[GGA-PBE] Cs3Lu2Cl9 (R3m): calculated bandgap = 5.1 eV
[HSE] Pb2BrF3 (P-3m1): calculated bandgap = 5.0 eV